DFT results

- glassy InGaZnO₄, O atom (neighbours Ga at 1.90 Å (which has 3 O), Zn at 2.03 Å (4 O), In at 2.18 Å (6 O), In at 2.64 Å (6 O); 2.86 Å from the defect) at an O vacancy (charge +1; the missing O was bonded to 1 Ga and 2 Zn; nearest metals Ga at 1.7 Å, Zn at 2.1 Å, Zn at 2.4 Å, Ga at 3.2 Å and Ga at 3.4 Å): HSE06 on r2SCAN geometries (remark: not checked against measurements; a learned potential made the glass; it may ionize in a larger cell; this form is never the stable one in HSE06) isotropic component of the ¹⁷O hyperfine tensor -102 MHz, smallest-magnitude principal value of the ¹⁷O hyperfine tensor -93.0 MHz, principal value of A(¹⁷O) with the second-largest magnitude -93.0 MHz, largest-magnitude principal component of the oxygen-17 hyperfine interaction -120 MHz